Simulation summary

1. In2Ge4O11 [P-1]: r2SCAN+rVV10 (remark: doubtful) hole effective mass (harmonic mean over directions) 6.439 m₀